Computed values

crystal; case; theory; remark; total adsorption energy of both molecules before reaction, negative if bound [eV]
(101) surface of α-cristobalite SiO2 bearing 2.4 trimethylsiloxy and 2.4 OH groups per nm²; etch step (*O)Si(CH3)3 + HF(g) + NH3(g) → (*O)SiF(CH3)2 + CH4(g) + NH3(g) (HF replacing CH3, with NH3 as the proton's relay), 1.63 nm² cell; ωB97M-V//r2SCAN+rVV10; "not checked against measurements; a proton is already shared or passed in the adsorbed state"; -1.35
β-Si3N4(0001) with 6.0 NH2 and 6.0 NH per nm²; "etch step (*N)2SiF2 + HF(g) + H2O(g) → (*N)SiF3 + *NH + H2O(g) (HF breaking the Si-N back bond, with H2O as the proton's relay; once the site has reacted with 1 HF; the site also has a dative bond to *NH2), 1.50 nm² cell"; r2SCAN+rVV10; "not checked against measurements; a proton is already shared or passed in the adsorbed state"; -1.44